Simulation summary

Within DFT (r2SCAN), Se on the S site (8-fold site) in RbCu4S3 in P4/mmm, No. 123 (1 in 12) (remark: doubtful) is found to have an average DOS within approximately ±0.4 eV of the Fermi level of 0.404 states/eV per atom. A (100)-oriented surface of beta-copper gallium oxide (13.3 Å film) was studied in DFT (PBEsol), where its specific surface energy equals 0.8 J/m2. Within DFT (PBE), MoW5CoIr in Pmm2 is found to have a net magnetic moment μ of 0.2 Bohr magnetons per atom. Within DFT (PBE), a (11-20)-oriented surface of NiCoPd in P3m1, No. 156 (3.9 Å film) is found to have a net magnetic moment μ of 1.1 Bohr magnetons per atom.